formula	space group	system	functional	net magnetization [μB/atom]
CuAu-type NiPt	-	(110) surface, t_film = 9.5 Å	vdW-DF-C09	0.5
AgCo	P4/mmm	-	PBEsol	0.9